Simulation summary

## t-ZrO<sub>2</sub> (110) slab in vacuum (P42/nmc, 7 cation layers), 3.6 x 3.6 x 5.2 Å reference cell for hkl, uncovered surfaces
r2SCAN on r2SCAN+rVV10 geometries results
remark: not checked against measurements
energy of the crystal that it was cut from relative to the bulk monoclinic (P21/c) phase: 79.8 meV per cation

## t-HfO<sub>2</sub> (112) slab in vacuum (P42/nmc, 8 cation layers), Miller indices based on a 3.6 × 3.6 × 5.2 Å unit cell, relaxed in-plane lattice constants, areas taken before relaxation, unpassivated
r2SCAN+rVV10 results
remark: not checked against measurements
energy of the crystal that it was cut from relative to the bulk monoclinic (P21/c) phase: 127.8 meV per cation

## antipolar Pbca Hf<sub>0.5</sub>Zr<sub>0.5</sub>O<sub>2</sub> (210) slab in vacuum (3 cation layers), indexing cell: 10.0 × 5.2 × 5.1 Å, cation order: alternating Hf/Zr planes, adsorbates: none
LDA on r2SCAN+rVV10 geometries results
remark: not checked against measurements
energy of the crystal that it was cut from relative to the bulk monoclinic (P21/c) phase: 27.2 meV per cation